Computed values

Crystal & Symmetry & Case & Functional & Result \\
\hline
Au3InSb2 & I4/mmm & - & DFT (LDA) & computed energy band gap 0.00 eV \\
ordered PbS$_{0.75}$Se$_{0.25}$ & Pmmn & (010) face, 9.0 Å film & DFT-r2SCAN & surface energy per unit area 0.28 J/m^2 \\